DFT results

Ni at the fcc Al Σ5 (210)[001] symmetric tilt GB, Al substitutional site, 1.3 Å off the boundary plane, 1 solute/0.89 nm²; r2SCAN meta-GGA (remark: this method missed its lab check; may depend on the cell's size); dopant or impurity segregation energy, bulk Al substitutional site as zero (negative if trapped): -0.60 eV